## Sr2MgAu4Ge3 (P-4m2)
TM results
density of states within about 0.4 eV of the Fermi level: 0.401 states/eV per atom